First-principles data

At the AM05 level, Ag₂Ca [P6/mmm, No. 191] shows a reflectance R at λ = 589 nm of 66.53 %, an index of refraction at 589 nm of 1.746, an optical extinction coefficient at a wavelength of 589 nm of 3.651, an index of refraction at 193 nm of 0.935 and an optical extinction coefficient at a wavelength of 193 nm of 1.395.

At the OFR2 level, AgCuO₂P₂Th₂ [P4̄m2, No. 115] shows a reflectance R at λ = 589 nm of 45.37 %, an index of refraction at 589 nm of 4.629, an optical extinction coefficient at a wavelength of 589 nm of 1.485, an index of refraction at 193 nm of 2.171 and an optical extinction coefficient at a wavelength of 193 nm of 1.833.

At the AM05 level, CdHgSe₂Sn₂ [Pccm, No. 49] (1/1 superlattice) shows a reflectance R at λ = 589 nm of 57.18 %, an optical extinction coefficient at a wavelength of 589 nm of 3.489, an index of refraction at 193 nm of 0.916 and an optical extinction coefficient at a wavelength of 193 nm of 1.520.

According to r2SCAN+rVV10, KNaNb2O6 [P4mm] (1 + 1 superlattice) has a reflectance R at λ = 589 nm of 17.13 %, an index of refraction at 589 nm of 2.412, an optical extinction coefficient at a wavelength of 589 nm of 0.000, an index of refraction at 193 nm of 1.033 and an optical extinction coefficient at a wavelength of 193 nm of 1.299. In the lab, Na0.5K0.5NbO3 (alloy, Amm2) shows a refractive index of 2.23 (film, at 670 nm, along c, 298 K, approximate value, waveguide refractometry).